Simulation summary

crystal; theory; mean longitudinal polar phonon [meV]
ilmenite-type ZnTiO₃; r2SCAN; 78